compound  space group  theory  result
Bi₂S₂BrCl  Pmm2, #25  r2SCAN shifted to the HSE06 gap + spin-orbit coupling  refractive index at 589 nm (along a) 3.47; refractive index at 589 nm (along b) 5.65; refractive index at 589 nm (along c) 3.16
Rb2YBiO4  P2/m  r2SCAN shifted to the HSE06 gap + spin-orbit coupling  refractive index at 589 nm (perpendicular to the ab plane) 2.09; refractive index at 589 nm (along b) 2.22; refractive index at 589 nm (along a) 2.26
C₂₀H₂₈N₂O₁₀  P1̄, #2  r2SCAN+rVV10 shifted to the HSE06 gap  refractive index at 589 nm (at 49° from b) 1.50; refractive index at 589 nm (at 25° from a) 1.82; refractive index at 589 nm (at 22° from c) 1.92
Fe₃OF₅  Cmmm, #65  r2SCAN+U shifted to the HSE06 gap  refractive index at 589 nm (along a) 1.81; refractive index at 589 nm (along b) 1.79; refractive index at 589 nm (along c) 1.97
Ba(NO2)2·H2O  P65  r2SCAN shifted to the HSE06 gap  refractive index at 589 nm (across c) 1.69; refractive index at 589 nm (along c) 1.55
BiPbKSe₃  P2₁/m, #11  r2SCAN+rVV10 shifted to the HSE06 gap  refractive index at 589 nm (at 31° from a) 3.76; refractive index at 589 nm (along b) 4.35; refractive index at 589 nm (at 34° from c) 4.39
Na2Mo3Te3O16  C2  r2SCAN shifted to the HSE06 gap  refractive index at 589 nm (along b) 2.14; refractive index at 589 nm (at 5° from c) 2.23; refractive index at 589 nm (nearly perpendicular to the bc plane) 2.24
CuPO₃  R3̄, #148  r2SCAN shifted to the HSE06 gap  refractive index at 589 nm (across c) 1.67; refractive index at 589 nm (along c) 1.71
Bi₂TbNa₃Se₆  C2/m, #12  r2SCAN+rVV10 shifted to the HSE06 gap  refractive index at 589 nm (perpendicular to the ab plane) 2.99; refractive index at 589 nm (along a) 3.35; refractive index at 589 nm (along b) 3.36
Co₃Tl₂F₈  C2/m, #12  r2SCAN+U+rVV10 shifted to the HSE06 gap  refractive index at 589 nm (nearly perpendicular to the bc plane) 1.68; refractive index at 589 nm (at 7° from c) 1.71; refractive index at 589 nm (along b) 1.73
NaSrBiO3  P21/m  r2SCAN shifted to the HSE06 gap  refractive index at 589 nm (at 21° from c) 2.12; refractive index at 589 nm (at 26° from a) 2.20; refractive index at 589 nm (along b) 2.24
C₂₂H₂₄CoN₄O₈  P1̄, #2  r2SCAN+rVV10 shifted to the HSE06 gap  refractive index at 589 nm (at 9° from a) 1.54; refractive index at 589 nm (at 25° from c) 1.76; refractive index at 589 nm (at 25° from b) 1.85
CePmO2I2  P4mm  r2SCAN+rVV10 shifted to the HSE06 gap  refractive index at 589 nm (across c) 2.04; refractive index at 589 nm (along c) 1.95
C₁₅H₁₅F₃N₄O₂  P1̄, #2  r2SCAN+rVV10 shifted to the HSE06 gap  refractive index at 589 nm (at 47° from b) 1.50; refractive index at 589 nm (at 33° from a) 1.84; refractive index at 589 nm (at 42° from c) 2.17
NbCa₂Li₃O₆  C2/m, #12  r2SCAN shifted to the HSE06 gap  refractive index at 589 nm (nearly perpendicular to the ab plane) 1.89; refractive index at 589 nm (at 7° from a) 1.94; refractive index at 589 nm (along b) 1.96
SnMnF₆  P312, #149  r2SCAN+U shifted to the HSE06 gap  refractive index at 589 nm (across c) 1.49; refractive index at 589 nm (along c) 1.51